First-principles data

crystal  symmetry  system  method  remark  theoretical E_gap [eV]
K5AuBr4  C2/m  on the lattice of K5AuCl4  GW (G0W0 from HSE06)  -  5.9
AlInSSe₂  Cc, #9  -  hybrid DFT (HSE06)  -  2.6
PdFeOTe  P4/nmm  -1.5% uniaxial strain along [110], other dimensions held  DFT (PBEsol)  -  0.0
Cd4MgBeSe5Te  Cm  -  DD-r2SCANH+SOC  -  2.1
KSnBr₃ (potassium tin tribromide)  R3c, #161  -  hybrid DFT (HSE06)  -  3.0
VCuSe2  P63mc  -  hybrid DFT (HSE06)  -  0.6
In2Al3AsBi4  R3m  -  hybrid DFT (HSE06)  -  0.0
Lu₂NO  R-3m, #166  -  hybrid DFT (HSE06)  -  0.0
Mn₂SiSe₄  Cmmm, #65  -  HISS  doubtful  1.2
Au₂AgZn  P4/mmm, #123  -  HSE03  -  0.0
ordered InSb₀.₇₅P₀.₂₅  Cm, #8  -  r2SCAN+rVV10  -  0.0
ordered MgS₀.₂Te₀.₈  I-4m2, #119  -  DFT (PBEsol)  -  2.1